Q: What does r²SCAN give for CaPuTiO6 (P-31c)?
A: The nearest-neighbour bond length d(Ti–O) is 1.97 Å, the nearest-neighbour bond length d(Pu–O) is 2.06 Å and the nearest-neighbour bond length d(Ca–O) is 2.40 Å.

Q: What does HSE06 give for PrSbO4 (P2_1/c) (remark: 4f levels left out)?
A: The computed direct gap Eg^dir is 4.98 eV, the computed band gap in the presence of spin-orbit coupling is 4.97 eV and the computed lowest direct energy gap with spin–orbit effects is 4.97 eV.

Task: estimate the r²SCAN result for MgNi2Sn2 (Pmmn).
Answer: electronic DOS at the Fermi energy 0.38 per eV per atom

Q: What does r²SCAN+rVV10 give for Cs2Sn3Se7 (C2/c)?
A: The mean atoms-in-molecules (AIM) charge on Cs is 0.84 e, the mean atoms-in-molecules (AIM) charge on Sn is 1.33 e and the mean atoms-in-molecules (AIM) charge on Se is -0.81 e.

Task: estimate the r²SCAN+rVV10 result for C15H21NO2 (P-1).
Answer: electron effective mass along a direction 9° from [1−10] 5.6 m_e, electron effective mass along a direction 22° from [10−1] 9.6 m_e and electron effective mass along a direction 11° from [111] 22 m_e

Task: estimate the HSE06 result for ZnPdF4 (C2/c).
Answer: computed band gap 3.85 eV

Q: What does r²SCAN give for Mg2Pd2In (Fdd2)?
A: The spectral extent of optical hyperbolicity is 0.00 eV and the average imaginary part of the interband relative permittivity (800–2500 nm) is 43.

Task: estimate the r²SCAN result for VCrRuAl (F-43m).
Answer: spectral reflectance R(λ) at 450 nm 52 %, spectral reflectance R(λ) at 550 nm 51 %, spectral reflectance R(λ) at 633 nm 50 % and spectral reflectance R(λ) at 650 nm 50 %

Q: What does r²SCAN+rVV10 give for Cs2KBiCl6 (P2_1/c)?
A: The ΔE_hull is 10 meV atom⁻¹, the energy of cohesion is 3.24 eV/atom, the ρ_calc is 3.49 g cm⁻³ and the SOC-corrected formation energy is -1.909 eV/atom.

Task: estimate the r²SCAN result for MgTiCo2 (P4/mmm).
Answer: CIELAB lightness L* 79, CIE 1976 a* coordinate -1, CIELAB b* 4 and CIELAB chroma 4

Q: What does r²SCAN+rVV10 give for Cu3GaTe4 (R3m)?
A: The Re εr at 633 nm wavelength is 0.75 and the imaginary part of the dielectric function at 633 nm is 4.1.

Task: estimate the r²SCAN result for Pd3CuSb (P21/m).
Answer: E_form -0.31 eV/atom